Calculated properties

Task: estimate the vdW-DF-C09 result for RbLiHfF6 [P312].
Answer: frequency of the lowest Γ-point optical mode (negative values denote imaginary frequencies) 59.29 1/cm

Q: What does RPA@PBEsol give for orthorhombic Al-Co compound Al3Co [Immm] (remark: doubtful: it includes the strain energy of another functional's geometry)?
A: The ΔHf is -0.25 eV per atom.
When Al3Co (phase not stated) is measured, the formation enthalpy is -36.4 kcal/mol (298 K).

Task: estimate the hybrid DFT (HSE06) result for orthorhombic zirconium cobalt silicide ZrCoSi [Pnma] (+2.4% biaxial strain in the (010) plane).
Answer: DOS within ~0.4 eV of EF 0.469 states/eV per atom, energy relative to the unstrained structure 16.45 meV atom⁻¹ and direction-averaged in-plane stress σip (positive for tension) 7.264 GPa

Task: estimate the DFT (r2SCAN) result for rhombohedral RbIBr2 [R-3m] (on the lattice of KIBr2).
Answer: hole effective mass mh* harmonically averaged over directions 1.736 mₑ

Q: What does DFT (PBEsol) give for tetragonal TiPtGeSi [P4mm]?
A: The mean atomic volume is 15.0 Å³ per atom.

Task: estimate the DFT (r2SCAN) result for monoclinic MoW3Ge2Si6 [Pm] (+3% uniaxial strain along [010]).
Answer: DOS within ~0.4 eV of EF 0.128 states/eV per atom, energy relative to the unstrained structure 15.62 meV atom⁻¹ and uniaxial stress σ (positive in tension) 11.94 GPa

Task: estimate the DFT (r2SCAN) result for monoclinic Pd-Ni-Ag-In compound PdNi2AgIn6 [Pm].
Answer: computed bandgap 0.00 eV

Q: What does r²SCAN+D3(BJ)+SOC give for B3Al5As3Sb5 [R3m] (remark: doubtful: it includes the strain energy of another functional's geometry)?
A: The ΔHf is 0.05 eV per atom.